Simulation summary

Calculations on the reaction Al-O-H* + Hf(NMe2)4 → Al-O-Hf(NMe2)3* + HNMe2 (next cycle's ligand exchange; following O-H* + AlMe3 → O-AlMe2* + CH4 and then O-AlMe2* + H2O → O-AlMe(OH)* + CH4 and then O-AlMe(OH)* + H2O → O-Al(OH)2* + CH4; the grafted Al is bonded to one O and one OH of the surface) on hydroxylated α-cristobalite SiO₂(101) with 4.9 single silanols per nm² (surface cell area 1.63 nm²) with r2SCAN+rVV10 (remark: other bonds change too) yield a change in activation energy on including ZPE, with the adsorbed state as the initial state of -0.10 eV, a zero-point vibrational contribution to the energy of the activated complex, relative to the separated reactants of -0.05 eV and a difference in zero-point energy between the separated products and the separated reactants (products minus reactants) of 0.03 eV.
With r2SCAN+rVV10, we obtain for the reaction GeH2* → Ge* + H2(g) (elimination from an adsorbed fragment; the group's H leaves with one of its own H atoms) bridging the two atoms of one dimer (Ge and Ge) on Si(001) 2×1 surface with the first layer replaced by Ge, without co-adsorbates (surface cell area 2.36 nm²) (remark: the surface rearranged as it relaxed) an E_ZPE(TS) − E_ZPE(initial state) of -0.09 eV and a ΔZPE of reaction (to separated products) of -0.13 eV.
With r2SCAN+rVV10, we obtain for the reaction GeH3Cl(g) → GeH3* + Cl* (dissociative adsorption) at two bonded surface atoms (bare Si and bare Si) on H-terminated Si(110) except at the reaction site (surface cell area 1.25 nm²) a change in activation energy on including ZPE, with the adsorbed state as the initial state of -0.01 eV, a zero-point vibrational contribution to the energy of the activated complex, relative to the separated reactants of 0.02 eV, a ZPE correction to the adsorption energy of the unreacted adsorbed state of 0.03 eV and a change in the product's energy relative to the separated reactants on including ZPE of 0.04 eV.
Calculations on the reaction O-H* + InMe3 → O-InMe2* + CH4 (first ligand exchange) on hydroxylated wurtzite ZnO(0001), with 5.6 bridging OH per nm² (1.08 nm² cell) with r2SCAN+rVV10 (remark: the polar slab has an unscreened field) yield a change in activation energy on including ZPE, with the adsorbed state as the initial state of -0.13 eV, a zero-point vibrational contribution to the energy of the activated complex, relative to the separated reactants of -0.08 eV, a ZPE correction to the adsorption energy of the unreacted adsorbed state of 0.06 eV and a difference in zero-point energy between the separated products and the separated reactants (products minus reactants) of 0.00 eV.
With r2SCAN+rVV10, we obtain for the etch step CH2F2(g) → CH2F (on 1 Ge) + F (on 1 Ge) (CH2F2 breaking its C-F bond) on bare p(2×2)-reconstructed Ge(100) surface (buckled dimers) (1.28 nm² supercell) a ΔE_ZPE, adsorbed reactant to TS of -0.07 eV, a zero-point energy difference, transition state minus isolated reactants of -0.05 eV, a zero-point energy correction to the adsorption energy prior to reaction of 0.02 eV and a zero-point term in the energy of reaction, referenced to the separated reactants of -0.03 eV.
Calculations on the ligand transfer F* + SiHCl(CH3)2 → Cl* + SiHF(CH3)2, which hands Cl to a top Zr atom (originally bonded to 5 F and 3 O) on surface-fluorinated monoclinic ZrO₂(-111) (F coverage: 18.0 atoms/nm²) (surface unit cell of 1.33 nm²) with r2SCAN+rVV10 (remark: the starting site has a lower form; the surface is metastable, as it has a lower form) yield a ZPE(TS) − ZPE(adsorbed state) of -0.01 eV, a zero-point contribution to the energy of the transition state above the separated reactants of 0.03 eV and a ZPE correction to the adsorption energy before reaction of 0.04 eV.
Calculations on the reaction SiH2Cl* + H* → SiH2* + HCl(g) (elimination from an adsorbed fragment; the group's Cl leaves with the other site's H, and its Si atom bonds to that site) at an atom of a step's edge and the lower terrace's nearest (Si-SiH2Cl and C-H) on otherwise H-passivated 4H-SiC(000-1) surface with bilayer-high steps (surface cell area 2.62 nm²) with r2SCAN+rVV10 yield an E_ZPE(TS) − E_ZPE(initial state) of -0.18 eV and a ΔZPE of reaction (to separated products) of -0.14 eV.
Calculations on the etch step (*N)2Si(OH)2 + HCOOH(g) → (*N)Si(OCHO)(OH)2 + *NH (HCOOH breaking the Si-N back bond; once the site has reacted with 1 H2O; the site also has a dative bond to *NH2) on β-Si3N4(0001) with 6.0 NH2 and 6.0 NH per nm² (1.50 nm² cell) with r2SCAN+rVV10 yield a ZPE(TS) − ZPE(adsorbed state) of -0.12 eV, a zero-point contribution to the energy of the transition state above the separated reactants of -0.09 eV, a ZPE correction to the adsorption energy before reaction of 0.03 eV and a zero-point correction to ΔE_r, infinitely separated reactants to product of 0.00 eV.